Zn2AsI (I-42d); the relaxation of a second structure type (r2SCAN); ΔE_g (DFT) for the transition to the α-NaFeO2-type phase: -1.81 eV; relative volume change on going to the α-NaFeO2-type phase: -17.9 %
Al2GeTe (I-42d); the relaxation of a second structure type (r2SCAN+rVV10); ΔE_g (DFT) for the transition to the α-NaFeO2-type phase: -1.30 eV; relative volume change on going to the α-NaFeO2-type phase: -20.6 %
Zn2OSe (I-42d); the relaxation of a second structure type (r2SCAN); ΔE_g (DFT) for the transition to the α-NaFeO2-type phase: -1.15 eV; relative volume change on going to the α-NaFeO2-type phase: -14.6 %
chalcopyrite CdGeAs2 (I-42d); the relaxation of a second structure type (r2SCAN+rVV10); ΔE_g (DFT) for the transition to the α-NaFeO2-type phase: -0.16 eV; relative volume change on going to the α-NaFeO2-type phase: -18.2 %
Cd2OTe (I-42d); the relaxation of a second structure type (r2SCAN+rVV10); ΔE_g (DFT) for the transition to the α-NaFeO2-type phase: -0.06 eV; relative volume change on going to the α-NaFeO2-type phase: -16.7 %
Zn2PI (I-42d); the relaxation of a second structure type (r2SCAN); ΔE_g (DFT) for the transition to the α-NaFeO2-type phase: -2.39 eV; relative volume change on going to the α-NaFeO2-type phase: -17.7 %